Simulation summary

perovskite SrTiO3 with 4 Ba for Sr and 4 Zr for Ti in 8 formula units, one quasi-random cell, stress-free, space group P1, pseudocubic axes a ≤ b ≤ c, single domain at 0 K and fixed strain
functional: LDA
remark: the same calculation in r2SCAN+rVV10 missed its lab check; seems to include a switch that may be irreversible; the cell is polar, so this may be a frozen ferroelectric's response; omits the quantum motion that keeps real SrTiO3 non-polar
secant permittivity along a between ±1 MV/cm: 137
polarization change ΔP along a under 1 MV/cm applied in the dielectrically stiffer sense: 5.56 μC cm⁻²
energy storage density at 1 MV/cm along the a axis, in the stiffer sense: 2.66 J/cm³
induced dipole moment per unit volume along a at 1 MV/cm (softer bias polarity): 18.50 μC cm⁻²
stored energy density at 1 MV/cm along a (softer field polarity): 4.23 J/cm³

4H-CSi, As_Si–V_Si center, lowest-energy configuration for each charge state
functional: r²SCAN
remark: not checked against measurements
lowest principal value of the elastic dipole tensor for q = -2, EF = E_VBM (positive = expansive): 2.4 eV
middle of the three eigenvalues of the elastic dipole P, charge state q = -2, Fermi level pinned at the VBM, P > 0 for expansion: 7.5 eV
largest principal elastic dipole component, q = -2, Fermi level referenced to and set at the VBM (positive sign for lattice dilation): 14.7 eV

W-N scission by H₃PO₄ at an oxidized W nitride surface (aqueous, cluster model WO₂(OH)-NHWO₂OH), 3 extra explicit H2O, [etchant] = 1 M, incoming ligand coordinates to the metal first
functional: ωB97M-V/SMD//B3LYP-D4
remark: this method missed its lab check; the vibrations don't confirm a saddle; includes the metal's uptake of water; the metal may hold too few waters; forms with a further bridge, which can be much lower, were left out
ΔE(TS3, W–N cleavage) relative to isolated reactants: -119.7 kJ/mol

the aqueous oxidation of the Si-P bond of SiH2(OH)-PH2 (a cluster model of phosphorus-doped silicon) by ClO⁻, 3 further explicit waters, etchant at 1 mol/L, multistep oxidation
functional: ωB97M-V/SMD//B3LYP-D4
remark: this method missed its lab check; the change with temperature is unreliable; only the oxidant's O transfer was searched, and its Cl transfer may be much faster
largest free energy barrier at 80 °C measured from the reactants or any preceding minimum: 58.0 kJ/mol
common logarithm of the transition-state theory (TST) rate per bond per second in 1 molar etchant at 80 °C: 4.3

amorphous InGaZnO_x (In/Ga/Zn molar ratio 1/4/1), O atom (bonded to 1 In and 2 Ga at 1.82 to 2.22 Å), undefected host, quenched structure no. 7
functional: LAK on r2SCAN geometries
remark: such values missed their lab check; a learned potential made the glass; the sign means little, as η is near 1
¹⁷O quadrupole coupling constant (C_Q): 4.16 MHz

aqueous Ga(OH)F(H₂O)-NHGa(OH)₂(H₂O) + HF reaction (Ga–N cleavage, GaN cluster model), 3 extra explicit H2O, [etchant] = 1 M, incoming ligand coordinates to the metal first
functional: ωB97M-V/SMD//B3LYP-D4
remark: this method missed its lab check; includes the metal's uptake of water; the metal may hold too few waters; forms with a further bridge, which can be much lower, were left out
E_elec(RC) rel. to isolated reactants: -78.5 kJ/mol
ΔE_elec of TS1 (Ga-F formation) vs. separated reactants: -78.4 kJ/mol
electronic energy ΔE of the intact-bond intermediate with a new non-aqua ligand on the metal, measured from the isolated reactants: -111.1 kJ/mol
Eel(TS2, Ga–N cleavage) − Eel(separated reactants): -43.5 kJ/mol
ΔEel(separated reactants → product complex): -106.9 kJ/mol

reaction Al(CH3CH(CH2)CH3)3Cl* → Al(CH3CH(CH2)CH3)3* + Cl* on Al/Cu-terminated θ-CuAl2(101)
functional: harmonic transition-state theory on rev-vdW-DF2
remark: this method missed its lab check on barriers
log10 of the forward rate constant in s⁻¹ at 200 °C: 6.7
log10 of the forward rate constant in s⁻¹ at 300 °C: 7.8
log10 of the forward rate constant in s⁻¹ at 400 °C: 8.5
lg(k_rev/s⁻¹) at 300 °C, site-normalised, unit coverages: 5.3

InAs(001)-β2(2×4), clean, reaction PH2C(CH3)3(g) → PHC(CH3)3* + H* (dissociative adsorption; PHC(CH3)3 goes to the In atom and H to the As atom) at a threefold atom at the trench's edge and the dimer atom that it bears (bare In and bare As), lateral cell area of 2.96 nm²
functional: r2SCAN+rVV10
difference in zero-point energy between the transition state and the adsorbed state: -0.12 eV
zero-point vibrational contribution to the energy of the activated complex, relative to the separated reactants: -0.10 eV
zero-point energy correction to the adsorption energy before reaction: 0.02 eV
difference in zero-point energy between the product and the separated reactants (product minus reactants): -0.02 eV

OH-terminated β-Ga₂O₃(010) with 5.8 terminal OH/nm² plus 5.8 bridging OH/nm², reaction O-H* + GaBr3 → O-GaBr2* + HBr (first ligand exchange), lateral cell area of 1.37 nm²
functional: transition-state theory on RPBE//r2SCAN+rVV10
remark: r2SCAN+rVV10 missed its lab check on barriers; a lower path may exist; the saddle may be that of another motion; this method's largest rise lies between other states
common logarithm of the rate constant in s⁻¹ for going from an intermediate over the barrier at 100 °C: 6.2
common logarithm of the rate constant in s⁻¹ for going from an intermediate over the barrier at 200 °C: 7.8
common logarithm of the rate constant in s⁻¹ for going from an intermediate over the barrier at 300 °C: 8.9
common logarithm of the rate constant in s⁻¹ for going from an intermediate over the barrier at 400 °C: 9.7

amorphous InGaZnO_x (In/Ga/Zn molar ratio 1/3/6), Zn atom (bonded to 4 O; 2.55 Å from the defect) at interstitial H (charge -1; as a hydroxyl; nearest metals Zn at 2.4 Å, Ga at 2.4 Å, Zn at 2.5 Å, Zn at 2.6 Å and Ga at 2.6 Å)
functional: HSE06 on r2SCAN geometries
remark: such values missed their lab check; a learned potential made the glass; metals trap two of the electrons, and in HSE06 such forms are almost never as stable as charge +1; includes a lasting rearrangement of the glass
nuclear quadrupole coupling constant C_Q of ⁶⁷Zn: -15.0 MHz

fluorinated monoclinic HfO₂(-111) surface with 18.3 F atoms per nm², one impact of a neutral 25 eV Br atom, incident at 90° to the surface plane, undeflected path 1.14 Å from F and 1.30 Å from Hf, respectively 1.0 Å above and 0.5 Å below the highest host atom, depth positive below that atom, target temperature 0 K
functional: r2SCAN molecular dynamics
remark: one trajectory, not a mean
distance between the projectile and the closest atom at time 52.5 fs: 1.96 Å
distance between the projectile and the closest atom at time 60.7 fs: 2.09 Å
distance between the projectile and the closest atom at time 120.3 fs: 2.57 Å
distance between the projectile and the closest atom at time 182.3 fs: 2.77 Å
distance between the projectile and the closest atom at time 215.3 fs: 3.06 Å
distance between the projectile and the closest atom at time 281.3 fs: 3.19 Å

MgO [Fm-3m, #225], point defect Rh_Mg, charge +2, spin 1/2, about D4h symmetry, nucleus: O with 6 Mg at 2.09 to 2.13 Å, 3.62 Å from the atom with the most spin, mean of 8 alike
functional: DD-PBE0 on HSE06 geometries
isotropic ¹⁷O HFCC: -0.47 MHz
uniaxial hyperfine constant b of the oxygen-17 nucleus (A∥ = a + 2b): -0.46 MHz
CQ(¹⁷O): -0.10 MHz
Voronoi atomic spin population ρ: 0.002 electrons

single W adatom on Al(111) with 0.25 ML Pt substituted into the top layer
functional: GGA-PBEsol
remark: not checked against measurements; the search for paths was incomplete; a lower site may have been missed; the adatom is metastable, as it's lower once it enters or rearranges the surface; it may sink or react before it hops; a saddle lies slightly off the traced path; the added element's arrangement is assumed
energy barrier for the exchange mechanism with a surface atom: 0.003 eV

amorphous phase of Y₂Si₂O₇, one H2 molecule, at one cell's bottleneck, in a ring of 3 Y and 3 O atoms, centred 1.86 Å from the nearest atom of the undisturbed glass, closest contact H to O 1.86 Å, at the transition state
functional: r2SCAN+rVV10
remark: a learned potential made the glass; bonds of the glass change; a lower path may be missing
highest harmonic frequency of the guest (host atoms fixed): 4180 cm⁻¹
2nd largest harmonic wavenumber of the guest species with the host immobilized: 1140 cm⁻¹
3rd largest harmonic wavenumber of the guest species with the host immobilized: 970 cm⁻¹
4th highest harmonic normal-mode frequency of the gas species with the glass network fixed: 790 cm⁻¹
5th highest harmonic normal-mode frequency of the gas species with the glass network fixed: 740 cm⁻¹

bare monoclinic ZrO2(001), Cl atom (in ClMoO2; bonded to Mo) of reacted MoO2Cl2 (split into ClMoO2 (on O and Zr) and Cl (on Zr)), coverage 0.93 per nm²
functional: HSE06 ΔSCF on r2SCAN+rVV10 geometries
remark: not checked against measurements; the surface is metastable, as it has a lower form; other products may be lower
EB(Cl 2p3/2) − EB(Cl 2p3/2, Cl bonded to Mo in MoO₂Cl₂ gas): -1.68 eV

amorphous Ga-Zn oxide (Ga:Zn = 1:1), Ga atom (bonded to 4 O at 1.79 to 1.86 Å), defect-free, quenched sample 6
functional: r2SCAN with semicore states
remark: such values missed their lab check; a learned potential made the glass
gallium-71 quadrupolar coupling C_Q: -12.6 MHz

hydroxylated (001) surface of anatase TiO₂ with 4.7 terminal OH groups per nm², surface O atom (bonded to 2 Ti, and to Si of the adsorbate; 0.9 Å below the adsorbate-free surface's top heavy atom) beside intact adsorbed Si(nPr)(OMe)3, 0.78 nm⁻² coverage
functional: PBEsol ΔSCF on r2SCAN+rVV10 geometries
remark: its lab check passed, but had no case like this; the real surface's full reconstruction is left out
O 1s core-level binding energy (CLBE, from the surface's pre-adsorption vacuum level, aligned to one measured peak): 536.43 eV
O 1s chemical shift referenced to the substrate's own O 1s line: 0.75 eV

bare Pt(111), ordered monolayer of the sulfonic acid C4H10O3S (R-SO3H → RSO3* + ½ H2, R = butyl), 3.75 molecules per nm², 1 per cell
functional: optB88-vdW on rev-vdW-DF2 geometries
remark: this kind of calculation missed its lab check; such changes were mostly too negative; noisy by about 0.05 eV
change in work function after coating (Δφ): -0.20 eV

N₂O on bare h-La₂O₃(0001), intact molecule, surface coverage 0.83 nm^-2
functional: RPBE-D3//r2SCAN+rVV10
binding energy to the surface (negative if bound): -0.19 eV

zinc-blende GaP [F-43m, #216], point defect Ag_Ga, lowest-energy configuration for each charge state
functional: r²SCAN
remark: not checked against measurements
trace of the relaxation volume tensor for q = -2, EF at the VBM: 4.9 Å3
trace of the relaxation volume tensor for q = -2, EF at the CBM: 11.0 Å3
slope of defect formation energy vs. (001) biaxial tensile strain, charge state -2, Fermi level at VBM: -31 meV/%
linear coefficient of E_f(ε) for uniaxial stress in the [110] direction, ε > 0 in tension, charge state -2, εF at the VBM: -15 meV/%

Ir(110)/HfO₂(100)/Ir(110) heterostructure in short circuit with HfO₂ in the P42/nmc phase, 8-cation-layer film on the polar-phase lattice, indexed pseudocubically, 4-fold axis in the plane parallel to the polar phase's long axis, fcc Ir coherently strained to the film, sharp interfaces, monodomain
functional: HSE06 band edges on the r2SCAN+rVV10 line-up
remark: this method missed its lab check
mean electron SBH of the two contacts: 2.58 eV
p-type SBH (average of both contacts): 3.60 eV

Ru [P6₃/mmc, #194], randomly placed Mo atoms on Ru sites, concentration of 12.0 per 100 host sites, no thermal vibrations, isotropic average
functional: PBEsol + Kubo-Greenwood
residual resistivity ρ0: 14.5 μΩ-cm
concentration-normalised residual resistivity of the defects: 1.2 μΩ cm per % of sites

Si dangling-bond defect backed by Ge, O and Si, one each, near the interface of HfO₂/SiO₂ on Si₀.₅Ge₀.₅(001) strained to Si, 0.7 Å into the Si0.5Ge0.5 from interface 1, the upper (001) face of Si0.5Ge0.5 against SiO2, total charge 0, reaction: Si-H → bare Si + H in a nearby bond
functional: RPBE + transition-state theory with a kT/h prefactor
remark: one path at one site in one model; the same calculation in HSE06 missed its lab check
log10(kf/s⁻¹) with zero-point energy correction at 125 °C: -22.9
log10(kf/s⁻¹) with zero-point energy correction at 400 °C: -8.1
log10 of the backward rate constant in s⁻¹, including ZPE correction, at 125 °C: 3.9
log10 of the backward rate constant in s⁻¹, including ZPE correction, at 400 °C: 7.8

(101) surface of α-cristobalite SiO₂ with 4.9 Q³ silanols/nm², band of the O-H stretch of OH bonded to Ru (one mode per cell) at the reacting site after the step O-Ru(C5H5)* + H2O + H2O → O-Ru(OH)* + CpH + H2O (earlier: RuCp2 binds at O-H and loses Cp as CpH), A_cell = 1.6 nm²
functional: r2SCAN+rVV10
remark: not checked against measurements; the product may have lower forms
surface-normal component of the infrared intensity per cell: 11 km/mol